Calculated properties

In2O3 in the amorphous phase, metal with a share of the trapped electrons at an O vacancy holding one H (charge -1; with two electrons trapped on metals) / LAK on r²SCAN geometries (remark: such values missed their lab check, which had only other elements; a learned potential made the glass; most sites may ionize in a larger cell; some sites include a lasting rearrangement of the glass; most sites are probably less stable than at charge +1) / average absolute ¹¹⁵In quadrupole coupling constant C_Q over 5 sites occupied by In 248 MHz / lowest absolute value of C_Q(¹¹⁵In) across 5 sites occupied by indium 171 MHz / maximum magnitude of the ¹¹⁵In quadrupolar coupling constant C_Q over 5 In sites 393 MHz / SD (1σ) of abs(C_Q) for ¹¹⁵In over 5 In sites 86 MHz
amorphous In-Ga-Zn oxide (In:Ga:Zn = 3:2:1), metal atom (of those within 4 Å) whose 1s level changes most at an O vacancy (charge +2) / LAK on r²SCAN geometries (remark: such values missed their lab check, which had only other elements; a learned potential made the glass) / average absolute ¹¹⁵In quadrupole coupling constant C_Q over 4 sites occupied by In 268 MHz / lowest absolute value of C_Q(¹¹⁵In) across 4 sites occupied by indium 185 MHz / maximum magnitude of the ¹¹⁵In quadrupolar coupling constant C_Q over 4 In sites 325 MHz / SD (1σ) of abs(C_Q) for ¹¹⁵In over 4 In sites 62 MHz
InGaZnO4 in the amorphous phase, metal with a share of the trapped electrons at an O vacancy holding one H (charge -1; with two electrons trapped on metals) / r²SCAN (remark: such values missed their lab check, which had only other elements; a learned potential made the glass; some sites may ionize in a larger cell; some sites aren't minima in HSE06; some sites include a lasting rearrangement of the glass; most sites are probably less stable than at charge +1) / site-averaged magnitude of C_Q for ¹¹⁵In coordinated to 5 O (5 sites) 243 MHz
a-In–Ga–Zn–O with cation ratio In:Ga:Zn = 1:1:2, metal with a share of the trapped electrons at an O vacancy holding one H (charge -1; with two electrons trapped on metals) / HSE06 on r²SCAN geometries (remark: such values missed their lab check, which had only other elements; a learned potential made the glass; most sites may ionize in a larger cell; most sites include a lasting rearrangement of the glass; most sites are probably less stable than at charge +1) / average absolute ¹¹⁵In quadrupole coupling constant C_Q over 14 sites occupied by In 302 MHz / lowest absolute value of C_Q(¹¹⁵In) across 14 sites occupied by indium 146 MHz / maximum magnitude of the ¹¹⁵In quadrupolar coupling constant C_Q over 14 In sites 487 MHz / SD (1σ) of abs(C_Q) for ¹¹⁵In over 14 In sites 108 MHz / site-averaged magnitude of C_Q for ¹¹⁵In coordinated to 3 O (3 sites) 365 MHz / site-averaged magnitude of C_Q for ¹¹⁵In coordinated to 4 O (9 sites) 315 MHz
a-In–Ga–Zn–O with cation ratio In:Ga:Zn = 4:1:1, nearest metal to an H on metal at interstitial H (charge -1) / r²SCAN (remark: such values missed their lab check, which had only other elements; a learned potential made the glass; some sites aren't minima in HSE06; some sites include a lasting rearrangement of the glass; most sites probably have a lower form) / average absolute ¹¹⁵In quadrupole coupling constant C_Q over 11 sites occupied by In 259 MHz / lowest absolute value of C_Q(¹¹⁵In) across 11 sites occupied by indium 167 MHz / maximum magnitude of the ¹¹⁵In quadrupolar coupling constant C_Q over 11 In sites 377 MHz / SD (1σ) of abs(C_Q) for ¹¹⁵In over 11 In sites 64 MHz / size of the quadrupole coupling C_Q of ¹¹⁵In (mean over the 5 sites where it's bonded to 4 O and 1 H) 237 MHz / size of the quadrupole coupling C_Q of ¹¹⁵In (mean over the 6 sites where it's bonded to 5 O and 1 H) 277 MHz
a-In–Ga–Zn–O with cation ratio In:Ga:Zn = 2:1:3, metal atom (of those within 4 Å) whose 1s level changes most at interstitial H (charge +1) / HSE06 on r²SCAN geometries (remark: such values missed their lab check, which had only other elements; a learned potential made the glass) / average absolute ¹¹⁵In quadrupole coupling constant C_Q over 4 sites occupied by In 201 MHz / lowest absolute value of C_Q(¹¹⁵In) across 4 sites occupied by indium 37 MHz / maximum magnitude of the ¹¹⁵In quadrupolar coupling constant C_Q over 4 In sites 307 MHz / SD (1σ) of abs(C_Q) for ¹¹⁵In over 4 In sites 121 MHz
indium zinc oxide (amorphous, 1 In per 2 Zn), metal atom (of those within 4 Å) whose 1s level changes most at an O vacancy (charge +2) / HSE06 on r²SCAN geometries (remark: such values missed their lab check, which had only other elements; a learned potential made the glass; some sites aren't minima in HSE06; some sites include a lasting rearrangement of the glass) / average absolute ¹¹⁵In quadrupole coupling constant C_Q over 4 sites occupied by In 266 MHz / lowest absolute value of C_Q(¹¹⁵In) across 4 sites occupied by indium 206 MHz / maximum magnitude of the ¹¹⁵In quadrupolar coupling constant C_Q over 4 In sites 372 MHz / SD (1σ) of abs(C_Q) for ¹¹⁵In over 4 In sites 73 MHz
a-In–Ga–Zn–O with cation ratio In:Ga:Zn = 5:1:6, metal with a share of the trapped electrons at an O vacancy holding one H (charge -1; with two electrons trapped on metals) / r²SCAN (remark: such values missed their lab check, which had only other elements; a learned potential made the glass; most sites may ionize in a larger cell; some sites aren't minima in HSE06; some sites include a lasting rearrangement of the glass; most sites are probably less stable than at charge +1) / site-averaged magnitude of C_Q for ¹¹⁵In coordinated to 4 O (5 sites) 203 MHz